Calculated properties

* BaCaNi in P21/m, +1% uniaxial strain along [100]: SevenNet-0 (machine-learned potential) (remark: doubtful: it relaxed to a cell whose proportions differ from the given one's by over 8%) softest optical mode frequency at q = 0 (negative if unstable) -69.36 cm^-1
* Hf4BN3 in Pm-3m: PET-OMAD-S (machine-learned potential) softest optical mode frequency at q = 0 (negative if unstable) 138.6 cm^-1